Computed values

Calculations on PtO2 in R-3m with r2SCAN+SOC yield a spin splitting of the valence band of 0.00 meV, a VB spin-splitting coefficient α of 0.00 eV Å, a conduction-band spin splitting of 0.00 meV and a k-linear conduction-band spin-splitting coefficient of 0.00 eV Å.
Calculations on BiMn2I8 in C2/m, #12 with r2SCAN+U+rVV10 yield a total magnetic moment per atom of 0.00 μB per atom.
Calculations on La3ThN4 in Cmmm, #65 with r2SCAN meta-GGA yield a width of the hyperbolic region of 0.00 eV and an average interband ε₂ between 800 and 2500 nm of 0.32.
With r2SCAN meta-GGA, we obtain for 121Sb Mössbauer spectroscopy of Y4Ni4Bi3Sb5 in P-4m2, #115 an average Mössbauer isomer shift (IS) referenced to InSb of 1.04 mm/s.
With r2SCAN+rVV10, we obtain for PbTcCl6 in C2/m, #12 a VBM-referenced center of mass of the occupied Cl 3p partial DOS of -2.29 eV.
Calculations on Ba5Cu2In in I4/mcm with r2SCAN meta-GGA yield an unscreened intraband plasma energy of 1.75 eV, a lowest principal unscreened plasma frequency of 1.57 eV, a lowest-energy plasmon of 8.03 eV, a quasi-static Q_LSPR (−ε_1/ε_2) at 633 nm of 0.48, an α_s (opaque sample) of 43 % and a light transmittance τ_v of a 10 nm layer of 44 %.
With r2SCAN meta-GGA, we obtain for LaMg3Rh4 in P4/mmm, #123 an unscreened intraband plasma energy of 4.57 eV, a lowest principal unscreened plasma frequency of 4.31 eV, a lowest-energy plasmon of 13.18 eV, a quasi-static Q_LSPR (−ε_1/ε_2) at 633 nm of 0.18, an α_s (opaque sample) of 40 % and a light transmittance τ_v of a 10 nm layer of 26 %.
Calculations on SrPt2Zn in R-3m, #166 with r2SCAN meta-GGA yield a PDOS(E_F) of strontium 4d orbitals per eV per atom of Sr of 0.33, a PDOS(E_F) of platinum 5d orbitals per eV per atom of Pt of 0.22 and a PDOS(E_F) of zinc 3d orbitals per eV per atom of Zn of 0.010.
Calculations on Pd3Ag in Pmm2, #25 with r2SCAN meta-GGA yield a L* (CIELAB colour) of 82, a CIE 1976 a* coordinate of 1, a CIELAB b* (+ yellow, − blue) of 3 and a CIELAB chroma C* of 3.
Calculations on Zr4Pt2In5 in P2/m, #10 with r2SCAN meta-GGA yield a Pt–Pt nearest-neighbor distance of 2.74 angstrom, a nearest-neighbour Zr–Pt distance of 2.75 angstrom, a nearest-neighbour Pt–In distance of 2.84 angstrom and an In–In nearest-neighbor distance of 2.95 angstrom.
Calculations on Sr4Al6PoO12 in I-43m, #217 with r2SCAN meta-GGA yield a computed minimum direct band gap with spin-orbit coupling of 2.32 eV.
Calculations on SrPd6Si6 in Ibam, #72 with r2SCAN meta-GGA yield a PDOS(E_F) of strontium 4d orbitals per eV per atom of Sr of 0.42, a PDOS(E_F) of palladium 4d orbitals per eV per atom of Pd of 0.18 and a PDOS(E_F) of silicon 3p orbitals per eV per atom of Si of 0.24.
With r2SCAN+rVV10, we obtain for RbSeS2 in P1, #1 a m_e* (6° from [10−1]) of 0.40 m_e, a m_e* (12° from [101]) of 2.2 m_e and an effective mass of electrons (10° from the normal to the a–c plane) of 2.2 m_e.
Calculations on CoNi5 in P4/mmm with r2SCAN meta-GGA (remark: metallic, and in good metals electrons carry most of the heat) yield a bulk-to-shear modulus ratio of 2.09, a v_l of 6.28 km s⁻¹, a v_t of 3.40 km s⁻¹, an average sound speed v_avg of 3.79 km s⁻¹, a Debye temperature T_D of 515 K and a minimum lattice thermal conductivity of 1.5 W m-1 K-1.
Calculations on Rb2SrSn2Te4 in C2/m, #12 with r2SCAN+rVV10 yield an electron effective mass of 0.27 m_e.
With r2SCAN+rVV10, we obtain for RbMg2Cd2Sb3 in Pmmm, #47 an energy above the ground-state hull of 0.0 meV/atom, an energy of cohesion of 2.38 eV/atom, a calculated density of 4.90 g/cm^3 and a ΔH_f (incl. SOC) of -0.437 eV/atom.